We ran DFT (r2SCAN) on Ge8Hf2LuSc (Cm) and found that its average distance between Sc and its 10 nearest neighbours is 2.932 Å and its average distance between Lu and its 10 nearest neighbours is 2.940 Å.